Calculations on barium chromate(V) (Ba3Cr2O8) in R-3m with r2SCAN+SOC yield a largest orbital moment on one atom, in size of 0.015 μB.